Computed values

Cs2Ag2HfSe3S in P1; r2SCAN; largest normal-mode wavenumber at the simulation cell's Brillouin-zone center 351.0 cm^-1; energy of mixing ΔE_mix (reference states: Cs2Ag2HfSe4 and Cs2Ag2HfS4, both in space group C222) 0.538 meV per atom